PBEsol ΔSCF on r²SCAN+rVV10 geometries run on OH-terminated amorphous InGaZnO4 (6.9 OH nm⁻²), Cl atom (bonded to Zn; accepting 2 H bonds from O) of intact adsorbed ZnCl2, coverage 0.86 per nm² (remark: not checked against measurements; one small patch, and a learned potential made the glass; the surface is metastable, as it has a lower form; a bond of the surface opens) finished: EB(Cl 2p3/2) − EB(Cl 2p3/2, Cl bonded to Zn in ZnCl2 gas) = -2.49 eV